| compound | symmetry | system | theory | density of states within about 0.4 eV of the Fermi energy [states/eV per atom] |
|---|---|---|---|---|
| Nb4ZnSi | P4/mcc | substitutional Ge impurity at the Si site, 1 in 4 | HSE06 | 0.530 |